Ni$_{2}$LaCaO$_{6}$ (No. 225) / PBEsol (remark: doubtful) / density of states within about 0.2 eV of the Fermi level: 0.749 states/eV per atom / spin polarisation near the Fermi level: -48.31 % / largest spin moment on one atom: 0.313 μB